When Mo2 V3 W3 (010) (Immm, orthorhombic) (film 6.5 angstroms in thickness) is calculated with r2SCAN, the nearest-neighbor distance averaged over all atoms is 2.637 Å, the film thickness (nucleus to nucleus) is 4.346 Å and the shortest nearest-neighbor distance is 2.618 Å.
When the (110) surface of ScPt2In (P4/mmm) (17.0 Å film) is calculated with r2SCAN, the nearest-neighbor distance averaged over all atoms is 2.782 Å, the film thickness (nucleus to nucleus) is 15.23 Å and the shortest nearest-neighbor distance is 2.686 Å.
When Bi1 Ca1 Li1 (100) (Pnma, orthorhombic) (film 7.7 angstroms in thickness) is calculated with HSE06, the nearest-neighbor distance averaged over all atoms is 2.862 Å, the film thickness (nucleus to nucleus) is 9.490 Å and the shortest nearest-neighbor distance is 2.679 Å.
We ran PBEsol on a (010) surface slab of Cu1 Ge1 P3 Si1 (approximately 8 Å thick, indexed in the ordered unit cell, with Sb on the outermost P sites) and found that its nearest-neighbor distance averaged over all atoms is 2.268 Å, its thickness excluding van der Waals radii is 7.420 Å and its first-neighbor distance from a substitutional site to the film's host atoms is 2.497 Å.
We ran r2SCAN on Au1 Cu1 In4 (101) (P4/mmm, tetragonal) (film 11.1 angstroms in thickness) and found that its nearest-neighbor distance averaged over all atoms is 2.750 Å, its film thickness (nucleus to nucleus) is 9.351 Å and its shortest nearest-neighbor distance is 2.716 Å.
We ran r2SCAN on Ba1 Ca1 (101) (P4/nmm, tetragonal) (film 8.3 angstroms in thickness) and found that its nearest-neighbor distance averaged over all atoms is 3.917 Å, its film thickness (nucleus to nucleus) is 6.477 Å and its shortest nearest-neighbor distance is 3.809 Å.
We ran HSE06 on Ba1 Ca1 P2 Zn1 (100) (Cmc2$_{1}$, orthorhombic) (film 8.3 angstroms in thickness) and found that its nearest-neighbor distance averaged over all atoms is 2.598 Å, its film thickness (nucleus to nucleus) is 6.505 Å and its shortest nearest-neighbor distance is 2.327 Å.
When F1 Lu1 O3 Se1 (100) (P2$_{1}$/m, monoclinic) (film 8.5 angstroms in thickness) is calculated with HSE06, the nearest-neighbor distance averaged over all atoms is 1.801 Å, the film thickness (nucleus to nucleus) is 8.339 Å and the shortest nearest-neighbor distance is 1.660 Å.